Crystal, Symmetry, Functional, Result
Y3Au4Sn2Si2, "Immm, no. 71", r2SCAN meta-GGA, "abs. cross section per particle volume (small sphere in water, 400–700 nm) 13 μm²/μm³; abs. cross section per particle volume (small sphere in water, 700–1350 nm) 4.7 μm²/μm³"
ScSe (scandium monoselenide), "P63/mmc, no. 194", r2SCAN meta-GGA, Bader volume averaged over Sc sites 11.5 Å^3; Bader volume averaged over Se sites 29.2 Å^3